monoclinic Cd3 Hg2 Mg1 Te6 (C2, monoclinic) by DFT (PBEsol) -> atomic volume 34.3 Å³/atom
orthorhombic Co3 Ga2 Ni3 (Pmmm, orthorhombic), +1.2% biaxial strain in the (001) plane by DFT (PBEsol) -> maximum first-shell bond length around gallium 2.532 Å, relative change in the (001) interplanar spacing -1.588 %
Co4PdPt (Cm), on the lattice of Co4PdNi by hybrid DFT (HSE06) -> net magnetic moment μ 1.38 μB/atom
cubic Ir5 Ni1 Se8 (F-43m, cubic) by MACE-MPA-0 (machine-learned potential) -> shear modulus (VRH average) 40.53 GPa, Hill-averaged Young's modulus 108.9 GPa, elastic modulus C11 173.9 GPa, elastic modulus C12 87.68 GPa, elastic modulus C44 38.88 GPa, νH 0.344
Ga4AlInN6 (Cmmm), -0.8% uniaxial strain along [001] by DFT (PBEsol) -> atomic volume 9.8 Å³/atom
monoclinic Pd3 Se4 (C2/m, monoclinic), -1% uniaxial strain along [100] by DFT (r2SCAN) -> maximum first-shell bond length around palladium 2.932 Å
Pb3CdS4 (R-3m) by DFT (PBEsol) -> lowest optical-branch frequency at the BZ center (negative for an imaginary mode) 41.38 cm⁻¹
orthorhombic dimagnesium silicide (Pnma, orthorhombic), -1.6% uniaxial strain along [001] by DFT (r2SCAN) -> N(E) within ~0.4 eV of EF 0.153 states/eV per atom, strain energy per atom 2.055 meV per atom, uniaxial stress σ (positive in tension) -2.102 GPa